First-principles data

Within ωB97M-V with measured sublimation enthalpies, the reaction RuCl4(g) + 2 H2O(g) → Ru(s) + O2(g) + 4 HCl(g) (remark: this method missed its lab check) is found to have a ΔH_r at 298 K of 1.95 eV.

Within ωB97M(2) with measured sublimation enthalpies and rev-vdW-DF2's formation energy of the solid, the overall reaction 5 Ti(C6H6)2(g) + 3 SiH4(g) ⟶ Ti5Si3(s) + 10 C6H6(g) + 6 H2(g) (remark: the same calculation in ωB97M-V missed its lab check) is found to have a ΔH_r at 298 K of -6.86 eV.

Within ωB97M-V with measured sublimation enthalpies, the reaction 2 AlH3(N(CH3)3)(g) + 2 WOCl4(g) → W(s) + WO2Cl2(g) + 2 AlCl3(g) + 2 N(CH3)3(g) + 3 H2(g) (remark: this method missed its lab check) is found to have a ΔH_r at 298 K of -5.53 eV.

the reaction MoF5(g) + 17/12 Si3H8(g) → MoSi2(s) + 1/4 SiF4(g) + 2 SiF2(g) + 17/3 H2(g) was studied in ωB97M-V with measured sublimation enthalpies and rev-vdW-DF2's formation energy of the solid (remark: this method missed its lab check), where its ΔH_r at 298 K equals -6.53 eV.